Q: What does binary-encounter-Bethe (BEB) theory on Hartree-Fock orbitals with an ωB97M-V threshold give for gaseous RuO2(OH)2 (name: dihydroxodioxoruthenium) (remark: not checked against measurements; its ionization threshold is unsure; Hartree-Fock's electronic state may differ from DFT's)?
A: The peak total electron-impact ionization cross section is 9.61 Å² and the electron energy at the peak of the ionization cross section is 102 eV.

Task: estimate the LAK result for tetragonal LaC2 [I4/mmm] (r2SCAN structure).
Answer: mean Fermi velocity 8.55 ×10⁵ m/s